Simulation summary

crystal, symmetry, system, functional, ΔH_sol(O on C site) [eV], enthalpy of solution of O substituting for C at the solubility limit [eV], volume change per O atom substituting for C [Å3]
ZrAl4C4, P-3m1, oxygen dissolved at low concentration, r²SCAN, -5.99, -0.73, -4.1
Zr2Al3C4, P63/mmc, oxygen dissolved at low concentration, r²SCAN, -3.88, 1.54, -1.4
TiNb3C4, Cmmm, oxygen dissolved at low concentration, r²SCAN, -3.40, 0.53, 0.8
Hf4AlC2, Cmcm, oxygen dissolved at low concentration, r²SCAN, -5.57, 0.07, -2.7
Ti2Mo2C3, C2/m, oxygen dissolved at low concentration, r²SCAN, -3.80, 0.93, -0.8
B1 niobium monocarbide, -, oxygen dissolved at low concentration, r²SCAN, -3.20, 0.35, 0.8
Ti2V2C3, C2/m, oxygen dissolved at low concentration, r²SCAN, -4.62, 0.67, -1.4